InP<sub>1−x</sub>Sb<sub>x</sub> (x = 0.9375)/Zn<sub>0.0625</sub>Cd<sub>0.5625</sub>Mg<sub>0.375</sub>Te (substrate: MgTe(110)) by HSE06+SOC → valence-band offset (InP<sub>0.0625</sub>Sb<sub>0.9375</sub> minus Zn<sub>0.0625</sub>Cd<sub>0.5625</sub>Mg<sub>0.375</sub>Te) 0.963 eV, calculated energy gap of InP<sub>0.0625</sub>Sb<sub>0.9375</sub> 0.0630 eV, calculated energy gap of Zn<sub>0.0625</sub>Cd<sub>0.5625</sub>Mg<sub>0.375</sub>Te 1.87 eV
Ba0.5Sr0.5TiO3/AgTa0.5Nb0.5O3 on KTaO3(001) by a dielectric-dependent hybrid+SOC → valence-band offset (Ba<sub>0.5</sub>Sr<sub>0.5</sub>TiO<sub>3</sub> minus AgTa<sub>0.5</sub>Nb<sub>0.5</sub>O<sub>3</sub>) -0.377 eV, calculated energy gap of Ba<sub>0.5</sub>Sr<sub>0.5</sub>TiO<sub>3</sub> 3.22 eV, calculated energy gap of AgTa<sub>0.5</sub>Nb<sub>0.5</sub>O<sub>3</sub> 2.68 eV
Ba<sub>x</sub>Pb<sub>1−x</sub>HfO<sub>3</sub> (x = 0.5)/lead metastannate (substrate: PbSnO<sub>3</sub>(001)) by a dielectric-dependent hybrid+SOC → valence-band offset (Ba<sub>0.5</sub>Pb<sub>0.5</sub>HfO<sub>3</sub> minus PbSnO<sub>3</sub>) -0.116 eV, calculated energy gap of Ba<sub>0.5</sub>Pb<sub>0.5</sub>HfO<sub>3</sub> 4.04 eV, calculated energy gap of PbSnO<sub>3</sub> 3.00 eV
gallium antimonide/InAs<sub>1−x</sub>Sb<sub>x</sub> (x = 0.3125) (substrate: GaSb(001)) by HSE06+SOC (remark: a layer has next to no gap) → valence-band offset (GaSb minus InAs<sub>0.6875</sub>Sb<sub>0.3125</sub>) 0.214 eV, calculated energy gap of GaSb 0.589 eV